Calculated properties

Crystal  Symmetry  Functional  Cell volume per atom [A^3/atom]
Ag2In  Fd-3m, no. 227  LDA  18.6